{"formula": "barium copper germanide (BaCuGe)", "sg": "P6_3/mmc", "xc": "r²SCAN+rVV10", "net spin moment [μ_B/atom]": 0.00}
{"formula": "Rb2PdC2", "sg": "P-31m", "xc": "r2SCAN", "net spin moment [μ_B/atom]": 0.00}